Calculated properties

r²SCAN predicts that a N–Si defect pair (N_O–Si_Zr) in m-zirconium dioxide (charge +3, on the O site with 3 Zr at 2.05 to 2.16 Å) (remark: such values missed their lab check, which had only other elements) has a ΔEB(Zr 3d) w.r.t. perfect bulk (initial-state approx., 1 atom, 2.8 Å from defect center) of 0.65 eV and a ΔEB(Zr 3d) w.r.t. perfect bulk (initial-state approx., 1 atom, 3.5 Å from defect center) of 0.62 eV.